Simulation summary

orthorhombic ScIrGa intermetallic [Pnma, No. 62] (element: Sc) was studied in PBE, where its principal component of the electric field gradient at the scandium nucleus equals 1.45 10²¹ V/m², its field-gradient asymmetry (V_xx − V_yy)/V_zz at the Sc nucleus equals 0.30, its ⁴⁵Sc quadrupolar coupling constant C_Q equals 7.70 MHz and its highest nuclear quadrupole resonance frequency of ⁴⁵Sc equals 1.64 MHz.
Within PBE, orthorhombic YScPt intermetallic [Pnma, No. 62] (element: Sc) is found to have a principal component of the electric field gradient at the scandium nucleus of 1.32 10²¹ V/m², a field-gradient asymmetry (V_xx − V_yy)/V_zz at the Sc nucleus of 0.63, a ⁴⁵Sc quadrupolar coupling constant C_Q of 7.02 MHz and a highest nuclear quadrupole resonance frequency of ⁴⁵Sc of 1.44 MHz.